Calculated properties

Formula & Space group & System & Method & Remark & Result \\
\hline
ordered Hf$_{0.25}$Zr$_{0.75}$O$_2$ & I-42m, No. 121 & point defect O$_\text{i}$ & HSE06 hybrid DFT & - & transition level above valence band (0/-2) 2.38 eV; transition level below conduction band (0/-2) 3.46 eV \\
BaSi2O5 & C2/c & interstitial O & DD-RSH-CAM & - & transition level above valence band (-1/-2) 5.24 eV; transition level below conduction band (-1/-2) 3.88 eV \\
Ba$_3$CaPdO$_6$ & R-3c, No. 167 & (02-21) surface, O termination above BaCa, from the bulk band edges & r2SCAN meta-GGA & - & ionization energy 4.28 eV \\
La3AlTiS7 & P63 & (11-20) surface, ending in La over LaS2 & r2SCAN meta-GGA & - & outer atoms move out from slab middle (La) -0.35 Å \\
Hf$_2$N$_2$S & Immm, No. 71 & point defect Mn$_\text{Hf}$ & HSE06 hybrid DFT & - & transition level above valence band (0/-1) 0.22 eV; transition level below conduction band (0/-1) 2.99 eV; transition level above valence band (-1/-2) 1.73 eV; transition level below conduction band (-1/-2) 1.48 eV \\
Ga$_4$SnSb$_2$Se & I-42m, No. 121 & (110) surface, a half layer of Ga$_2$Sb$_2$ termination above Ga$_2$SnSe, from the bulk band edges & HSE06 hybrid DFT & - & ionization energy 5.00 eV \\
hafnium orthosilicate (HfSiO$_4$) & I4$_1$/amd, No. 141 & point defect P$_\text{Si}$, in the growth that favours it most & r2SCAN with HSE06 band edges & further charges may be stable & formation energy with Fermi level at valence band top (charge +1) -3.89 eV; formation energy with Fermi level at valence band top (charge -1) 7.35 eV \\
rock-salt scandium monosulfide & - & dilute point defect Nb$_\text{Sc}$ & r2SCAN meta-GGA & - & heat of solution at saturation 1.81 eV; change of volume -2.1 Å³ per solute atom \\